Computed values

Compound  Symmetry  System  Method  Remark  Result
rubidium nickel bromide Rb2NiBr6  #10  -  r2SCAN+rVV10  -  V/N 32.9 Å^3/atom
zirconium titanium silicide ZrTiSi  #129  -  r²SCAN  -  maximum local magnetic moment 0.63 μB; magnetization 0.16 T; magnitude of the spin polarization at the Fermi level 6 %; energetic preference for ferromagnetism over the lowest-lying alternative ordering -1 meV per magnetic atom
Ca8PdSnO12  R-3  -  r²SCAN  -  crystal density 4.28 g/cm³; energy above the lowest-energy combination of other phases 51 meV atom⁻¹; cohesive energy (E_coh) 5.32 eV atom⁻¹
barium platinum fluoride Ba3Pt3F16  #2  -  evGW0  -  computed band gap 5.69 eV
K1 Mn2 P1 S1  #107  -  r²SCAN  -  ΔE_f -0.97 eV atom⁻¹
LiInS2  Fd-3m  -  r²SCAN  -  ΔE_f -1.09 eV atom⁻¹
potassium manganese fluoride K2MnF5  #123  -  r2SCAN+U  -  maximum local magnetic moment 3.28 μB; magnetization 0.00 T; energetic preference for ferromagnetism over the lowest-lying alternative ordering -48 meV per magnetic atom
scheelite-type LiBiF4  -  gap: HSE06, wavelength: 589, thickness: 500  r2SCAN with independent particles and HSE06's gap, where absorption reaches 1 per μm  by direct transitions alone, 0.26 eV above the indirect gap  photon energy at α = 1 × 10⁴ cm⁻¹ 6.53 eV
ordered LaMnGe1.5Si0.5  #119  -  r²SCAN  -  ΔE_f -0.68 eV atom⁻¹
manganese iron iridium silicide Mn2FeIrSi  #4  -  r²SCAN  -  net spin moment 1.29 μB per atom
actinium cobalt scandium oxide Ac2CoScO6  #225  -  GGA-PBEsol  -  crystal density 8.95 g/cm³
F2 Nb1 Se2  #12  -  vdW-DF-cx  -  net spin moment 0.00 μB per atom